{"formula": "a-SiCN:H (21 at.% H, Si46N32C26H28)", "case": "reaction Si-H + HF → Si-F + H2 of one molecule with one Si-H bond, attack at Si bearing 1 H, 2 N and 1 C, leaving H attached to 1 Si, at one 1.47 Å bond selected for a low-energy TS", "xc": "PBE0-D3(BJ) on r²SCAN+rVV10 geometries", "remark": "not checked against measurements; the glass is a bond-switching model; this glass's gap and easiest reactions may be those of defects", "energy of the molecule beside the bond before it reacts (relative to the free gas and the empty glass) [eV]": -0.09}